DFT results

With LDA on r2SCAN+rVV10 geometries, we obtain for La in place of Zr at the 180° domain wall on (100) in polar orthorhombic (Pca21) ZrO2 (with the tetragonal pattern reversed and the polar layers in register, charge -1, defect at (0, 0, 0) of the non-polar parent's cell, one defect per 51 Å² of wall, wall moving with oxygen crossing the cation plane) (remark: not checked against measurements) a pristine-wall migration barrier for the same area of wall of 0.103 eV. Calculations on a vacancy of O at the 180° domain wall on (100) in polar orthorhombic (Pca21) HfO2 (with the tetragonal pattern kept and the polar layers in register, charge +2, defect at (0.25, 0.25, 0.25) of the non-polar parent's cell, 4-fold O site, one defect per 51 Å² of wall, wall moving with oxygen staying in its cation tetrahedron) with PBEsol on r2SCAN+rVV10 geometries (remark: not checked against measurements; depends on the cell's width) yield a pristine-wall migration barrier for the same area of wall of 0.321 eV. Calculations on (Y_Hf, V_O) defect pair at the 180° domain wall parallel to (010) in the polar orthorhombic Pca2₁ phase of Hf0.5Zr0.5O2 (charge state +1, 3-fold O site, defect positions (0, 0, 0) and (-0.25, -0.25, 0.25) in the cell of the nonpolar parent phase, alternating cation layers along c, tetragonal pattern and polar-layer registry preserved, 1 defect/53 Å² of wall, O atoms stay in their cation tetrahedra as the wall advances) with r2SCAN on r2SCAN+rVV10 geometries (remark: not checked against measurements) yield a pristine-wall migration barrier for the same area of wall of 0.158 eV. With r2SCAN+rVV10, we obtain for C in place of N at the 180° domain wall on (11-20) in wurtzite AlN (the armchair inversion boundary, charge -1, one defect per 107 Å² of wall, wall moving held flat) (remark: not checked against measurements) a pristine-wall migration barrier for the same area of wall of 2.042 eV.